Simulation summary

Ge2TeSe (space group R-3m) / r2SCAN+rVV10 / density 6.08 g/cm^3 / formation energy ΔEcp relative to the most competing phases 74 meV atom⁻¹ / atomization energy per atom 3.41 eV per atom
ordered ZnGe0.5Si0.5Sb2 (space group I-4) / DFT (r2SCAN) / density 5.34 g/cm^3 / formation energy ΔEcp relative to the most competing phases 31 meV atom⁻¹ / atomization energy per atom 2.75 eV per atom
AgCa2Ge2 (space group C2/m) / DFT (r2SCAN) / density 4.83 g/cm^3 / formation energy ΔEcp relative to the most competing phases 9 meV atom⁻¹ / atomization energy per atom 3.57 eV per atom / electronic DOS g(EF) 0.32 per eV per atom
AlCo2Y2 (space group Immm) / r2SCAN+rVV10 / density 5.74 g/cm^3 / formation energy ΔEcp relative to the most competing phases 13 meV atom⁻¹ / atomization energy per atom 4.75 eV per atom / electronic DOS g(EF) 0.72 per eV per atom
As7In8N (space group F-43m) / r2SCAN+rVV10 / density 5.76 g/cm^3 / formation energy ΔEcp relative to the most competing phases 87 meV atom⁻¹ / atomization energy per atom 3.21 eV per atom / electronic DOS g(EF) 0.08 per eV per atom
Ag2In2S6Si (space group Cc) / r2SCAN+rVV10 / density 4.46 g/cm^3 / formation energy ΔEcp relative to the most competing phases -15 meV atom⁻¹ / atomization energy per atom 3.79 eV per atom; vs experiment: density 4.443 g/cm³ (monoclinic, X-ray density)
Y2InGaGe (space group Pmc21) / DFT (r2SCAN) / density 6.39 g/cm^3 / formation energy ΔEcp relative to the most competing phases -6 meV atom⁻¹ / atomization energy per atom 4.28 eV per atom / electronic DOS g(EF) 0.29 per eV per atom
ordered Mg0.25Cd0.75Se (space group P-43m) / r2SCAN+rVV10 / density 5.06 g/cm^3 / formation energy ΔEcp relative to the most competing phases 8 meV atom⁻¹ / atomization energy per atom 2.98 eV per atom
Ba2CdSe3 (space group Pnma) / DFT (r2SCAN) / density 5.45 g/cm^3 / formation energy ΔEcp relative to the most competing phases -16 meV atom⁻¹ / atomization energy per atom 3.98 eV per atom
BLi2 (space group P-3m1) / DFT (r2SCAN) / density 0.94 g/cm^3 / formation energy ΔEcp relative to the most competing phases 50 meV atom⁻¹ / atomization energy per atom 3.23 eV per atom / electronic DOS g(EF) 0.26 per eV per atom
F5TeTl (space group Pnma) / r2SCAN+rVV10 / density 6.08 g/cm^3 / formation energy ΔEcp relative to the most competing phases -86 meV atom⁻¹ / atomization energy per atom 3.58 eV per atom
Cu3La3Zn (space group Cmcm) / DFT (r2SCAN) / density 7.06 g/cm^3 / formation energy ΔEcp relative to the most competing phases 28 meV atom⁻¹ / atomization energy per atom 3.76 eV per atom / electronic DOS g(EF) 0.91 per eV per atom
Al5As3Se3 (space group Pmm2) / r2SCAN+rVV10 / density 3.79 g/cm^3 / formation energy ΔEcp relative to the most competing phases 8 meV atom⁻¹ / atomization energy per atom 4.05 eV per atom
KAuCd2 (space group R3m) / DFT (r2SCAN) / density 6.23 g/cm^3 / formation energy ΔEcp relative to the most competing phases 32 meV atom⁻¹ / atomization energy per atom 1.83 eV per atom / electronic DOS g(EF) 0.39 per eV per atom
Ba2O3Zn (space group C2/c) / DFT (r2SCAN) / density 6.16 g/cm^3 / formation energy ΔEcp relative to the most competing phases -28 meV atom⁻¹ / atomization energy per atom 4.78 eV per atom
GeN2Y3 (space group P63/mmc), non-spin-polarized / r2SCAN+rVV10 / density 5.81 g/cm^3 / atomization energy per atom 6.03 eV per atom / electronic DOS g(EF) 0.167 per eV per atom